DFT results

Sb substituting for Si in Cd4SiSe6 (Cc) (1 in 4) was studied in r²SCAN, where its substitution energy equals 2.22 eV.
Lithium incorporated on the niobium sublattice in RhNb (P4/mmm) (1 in 16) was studied in HSE (remark: doubtful), where its substitution energy equals 0.66 eV.
Zinc incorporated on the rhodium sublattice in PtRhFeMg (F-43m) (1 in 8) was studied in GGA-PBEsol, where its substitution energy equals 0.67 eV.
Within GGA-PBEsol, hafnium incorporated on the calcium sublattice (next to 3 Ir and 10 Sn) in Sn4IrRuCa2 (Amm2) (1 in 8) is found to have a substitution energy of 1.00 eV.
Within LDA, cesium incorporated on the rubidium sublattice in CuRbO2 (C2/c) (1 in 8) (remark: doubtful: it includes the strain energy of another functional's geometry) is found to have a substitution energy of 0.02 eV.
Within r²SCAN+rVV10, Fe substituting for Hf in HfO2 (P42/nmc) (1 in 16) is found to have a substitution energy of 8.17 eV.
Niobium incorporated on the selenium sublattice in β-gallium monoselenide (1 in 16) was studied in r²SCAN+D3(BJ), where its substitution energy equals 4.90 eV.
Manganese incorporated on the aluminum sublattice in AlCo2Si2 (P-3m1) (1 in 6) was studied in HSE (remark: doubtful: it includes the strain energy of another functional's geometry), where its substitution energy equals 1.15 eV.